Calculated properties

Crystal & System & Theory & Remark & log10(R_Si3N4/R_SiO2) for uptake at 250 °C & log10(R_Si3N4/R_SiO2) for uptake at 400 °C \\
\hline
NH2/NH-terminated a-Si3N4 (4.3 and 4.3 nm⁻², respectively) versus OH-terminated a-SiO2 (4.1 nm⁻²) & initial uptake of MoCl5 after the inhibitor acetylacetone (enol) (100 Pa; a full layer wherever it stays), precursor pressure of 10 Pa & transition-state theory on r2SCAN+rVV10 (no better than guessing on published processes) & this method missed its lab check on sticking probabilities; first steps on ideal surfaces, not a film's selectivity; one patch of a glass that a learned potential made; the slab has a lower form; this approach missed its lab check on selectivity; uptake on Si3N4 may be too high; uptake on SiO2 may be too low & 1.0 & 1.7 \\